## MnFe2Ni(11-20) surface [No. 156], 7.3 Å thick
vdW-DF-cx results
work function: 4.07 eV

## ScIn2Ga2N5 [Cm], neutral In-on-Ga antisite (site 2 of 2), 30-atom cell
GGA-PBEsol results
calculated widest gap near the Fermi level: 1.053 eV
calculated gap between filled and empty levels: 1.053 eV

## Rh2Te [No. 157], neutral V_Te (site 1 of 2), Rh-rich environment, 27 atoms per supercell
rev-vdW-DF2 results
remark: doubtful: it includes the strain energy of another functional's geometry
defect formation energy: 1.02 eV

## BaSrNi2Zn2Ge4 [No. 21]
HSE results
density of states within about 0.4 eV of the Fermi level: 0.352 states/eV per atom
highest zone-centre vibration of the computed cell: 229.0 cm⁻¹
energy of mixing from SrNiZnGe2 and BaNiZnGe2 in the I-4m2 structure: 4.848 meV/atom